DFT results

formula, symmetry, case, theory, remark, result
HfTaC, Pnma, helium interstitial, DFT-r2SCAN, -, Eb of one added He atom -2.80 eV; lattice volume expansion due to a single helium interstitial 3.3 Å^3; change in total magnetic moment of the cell on adding one He atom 0.00 μ_B
ordered Ge₀.₅Si₀.₅O₂, C222₁, helium interstitial, DFT-r2SCAN, -, Eb of one added He atom -0.27 eV; lattice volume expansion due to a single helium interstitial 14.7 Å^3; change in total magnetic moment of the cell on adding one He atom 0.00 μ_B
U₃Zr₄P₈, R-3m, helium interstitial, DFT-r2SCAN, -, Eb of one added He atom -0.42 eV; lattice volume expansion due to a single helium interstitial 3.0 Å^3; change in total magnetic moment of the cell on adding one He atom 0.09 μ_B
Th₃Pt₄, R-3, helium interstitial, DFT-r2SCAN, in a cell of 14 atoms, Eb of one added He atom -2.03 eV; lattice volume expansion due to a single helium interstitial 13.9 Å^3
HfPdGe, F-43m, helium interstitial, DFT-r2SCAN, -, Eb of one added He atom -1.19 eV; lattice volume expansion due to a single helium interstitial 3.1 Å^3; change in total magnetic moment of the cell on adding one He atom 0.00 μ_B
Ca6FeCrN6, R3, interstitial He, DFT-r2SCAN, -, Eb of one added He atom -0.24 eV; lattice volume expansion due to a single helium interstitial 0.9 Å^3; change in total magnetic moment of the cell on adding one He atom 0.00 μ_B
Ti7W2C6Sb2, C2/m, interstitial He, DFT-PBEsol, -, Eb of one added He atom -1.30 eV; lattice volume expansion due to a single helium interstitial 6.3 Å^3; change in total magnetic moment of the cell on adding one He atom 0.00 μ_B
CaHf₇S₁₂, C2, helium interstitial, DFT-r2SCAN, -, Eb of one added He atom -0.25 eV; lattice volume expansion due to a single helium interstitial 10.7 Å^3; change in total magnetic moment of the cell on adding one He atom 0.00 μ_B
NaZr₆C₂, P-3m1, helium interstitial, DFT-r2SCAN, -, Eb of one added He atom -0.86 eV; lattice volume expansion due to a single helium interstitial 10.6 Å^3; change in total magnetic moment of the cell on adding one He atom -0.35 μ_B
Sc₆Hf₄C₈Bi, R-3m, helium interstitial, DFT-r2SCAN, -, Eb of one added He atom -0.79 eV; lattice volume expansion due to a single helium interstitial 0.0 Å^3; change in total magnetic moment of the cell on adding one He atom 0.85 μ_B
Na₂GeO₃, P3₁, helium interstitial, DFT-r2SCAN, in a cell of 18 atoms, Eb of one added He atom -0.33 eV; lattice volume expansion due to a single helium interstitial 14.1 Å^3
Sc₆Ta₂C₇, Fm-3m, helium interstitial, DFT-r2SCAN, -, Eb of one added He atom -0.61 eV; lattice volume expansion due to a single helium interstitial 1.8 Å^3; change in total magnetic moment of the cell on adding one He atom -0.79 μ_B
Rh3GaSb, P4/nmm, interstitial He, DFT-r2SCAN, in a cell of 20 atoms, Eb of one added He atom -1.37 eV; lattice volume expansion due to a single helium interstitial 3.4 Å^3
α-Ta₂C, P-3m1, helium interstitial, DFT-r2SCAN, -, Eb of one added He atom -4.49 eV; lattice volume expansion due to a single helium interstitial 4.6 Å^3; change in total magnetic moment of the cell on adding one He atom 0.00 μ_B
Y₅Ni₈Rh₄, I-4m2, helium interstitial, DFT-PBEsol, -, Eb of one added He atom -0.76 eV; lattice volume expansion due to a single helium interstitial 2.2 Å^3; change in total magnetic moment of the cell on adding one He atom 0.00 μ_B
LaRu₂P₂, I4/mmm, helium interstitial, DFT-r2SCAN, in a cell of 15 atoms, Eb of one added He atom -1.69 eV; lattice volume expansion due to a single helium interstitial 9.6 Å^3